Calculated properties

Within linear response in r2SCAN, V2RhC (P63/mmc) is found to have an electron-phonon coupling λ in r2SCAN of 0.44.

Zr$_6$ZnSn (Pm$\bar{3}$) was studied in linear response in r2SCAN, where its electron-phonon coupling λ in r2SCAN equals 0.68.

LuPt5 (Cmmm) was studied in linear response in r2SCAN, where its electron-phonon coupling λ in r2SCAN equals 0.48.

Sr$_3$Cu$_4$Zn$_4$ (Immm) was studied in linear response in r2SCAN, where its electron-phonon coupling λ in r2SCAN equals 0.45.

LaTc$_2$Ge$_2$ (C2/m) was studied in linear response in r2SCAN, where its electron-phonon coupling λ in r2SCAN equals 0.45.

Within linear response in r2SCAN, Lu$_2$NS (P6$_3$/mmc) is found to have an electron-phonon coupling λ in r2SCAN of 0.55.

Within linear response in r2SCAN, Zr$_2$TaC (R$\bar{3}$m) is found to have an electron-phonon coupling λ in r2SCAN of 0.94.

SrErZn$_4$ (P6/mmm) was studied in linear response in r2SCAN, where its electron-phonon coupling λ in r2SCAN equals 0.39.

HfZr3N4 (R-3m) was studied in linear response in r2SCAN, where its electron-phonon coupling λ in r2SCAN equals 0.84.

PtTe (R$\bar{3}$m) was studied in linear response in r2SCAN, where its electron-phonon coupling λ in r2SCAN equals 0.42.

TaV$_2$C (P4/nmm) was studied in linear response in r2SCAN, where its electron-phonon coupling λ in r2SCAN equals 0.74.

Within linear response in r2SCAN, HfTi$_4$N$_4$ (C2/m) is found to have an electron-phonon coupling λ in r2SCAN of 0.71.

ScPt$_7$Ge$_2$ (I4/mmm) was studied in linear response in r2SCAN, where its electron-phonon coupling λ in r2SCAN equals 0.18.

Ba2PdCu (R3m) was studied in linear response in r2SCAN, where its electron-phonon coupling λ in r2SCAN equals 0.31.

Ti$_2$InN MAX phase was studied in linear response in r2SCAN, where its electron-phonon coupling λ in r2SCAN equals 0.45.

NdAuGa$_3$ (I4mm) was studied in linear response in r2SCAN, where its electron-phonon coupling λ in r2SCAN equals 0.38.

Within linear response in r2SCAN, Hf2CBi (P63/mmc) is found to have an electron-phonon coupling λ in r2SCAN of 0.53.

Within linear response in r2SCAN, Ti₂ZnB₂ (Cmmm) is found to have an electron-phonon coupling λ in r2SCAN of 0.21.

Hf$_4$C$_3$N (R$\bar{3}$m) was studied in linear response in r2SCAN, where its electron-phonon coupling λ in r2SCAN equals 0.31.

Sc4ZrN5 (Immm) was studied in linear response in r2SCAN, where its electron-phonon coupling λ in r2SCAN equals 0.29.

Sc2Pt3Al5 (Cmc21) was studied in linear response in r2SCAN, where its electron-phonon coupling λ in r2SCAN equals 0.43.

Pd3CuGa4 (R3) was studied in linear response in r2SCAN, where its electron-phonon coupling λ in r2SCAN equals 0.23.

Within linear response in r2SCAN, Pd$_8$GaGe$_2$ (C2/m) is found to have an electron-phonon coupling λ in r2SCAN of 0.49.

Within linear response in r2SCAN, Ca$_3$Sn$_5$ (Cmcm) is found to have an electron-phonon coupling λ in r2SCAN of 0.52.

Within linear response in r2SCAN, NbVB$_4$ (P6/mmm) is found to have an electron-phonon coupling λ in r2SCAN of 0.50.

NiPd$_3$Si$_4$ (P2$_1$/m) was studied in linear response in r2SCAN, where its electron-phonon coupling λ in r2SCAN equals 0.35.

Within linear response in r2SCAN, ScTi$_3$N$_4$ (Pm$\bar{3}$m) is found to have an electron-phonon coupling λ in r2SCAN of 0.65.

HfZrCu$_2$Ga$_2$ (P$\bar{6}$m2) was studied in linear response in r2SCAN, where its electron-phonon coupling λ in r2SCAN equals 0.17.

Ba3Ga2Al3 (P63/mmc) was studied in linear response in r2SCAN, where its electron-phonon coupling λ in r2SCAN equals 0.61.

Within linear response in r2SCAN, TaTc (Pm$\bar{3}$m) is found to have an electron-phonon coupling λ in r2SCAN of 0.12.

Within linear response in r2SCAN, HfZrRu$_2$ (Fm$\bar{3}$m) is found to have an electron-phonon coupling λ in r2SCAN of 0.13.